WPt4Cu3 [C2/m]
functional: HISS
density of electronic states g(E) within roughly 0.4 eV on either side of the Fermi level: 0.292 states/eV per atom

Hg3 La2 Mg3 Pd6 Sr1 [F222, No. 22]
functional: AM05
density of electronic states g(E) within roughly 0.4 eV on either side of the Fermi level: 0.494 states/eV per atom

LuPo [Fm-3m]
functional: HSE06
remark: doubtful: it includes the strain energy of another functional's geometry
ΔHf: -0.86 eV per atom

Cr2 Ru1 V3 (110) surface [P4/mmm, No. 123], 6.2 Å thick film
functional: PBEsol
surface energy γ: 3.37 J/m^2

Cu2Sb2Se5 [C2/m], sheet, 1 layer
functional: r²SCAN+D3(BJ)
cleaving energy: 0.39 J/m^2

Rh3 W1 [C2/m, No. 12], neutral N_i, Rh-rich case, periodic cell with 32 atoms
functional: r2SCAN
energy of formation: 1.14 eV

Ba1 O6 Pt1 Te1 [P312, No. 149]
functional: HSE06
calculated E_gap: 4.04 eV

Ga2Al6N4SbAs3 [Cm]
functional: PET-OMat-S (machine-learned potential)
ΔHf: -0.41 eV per atom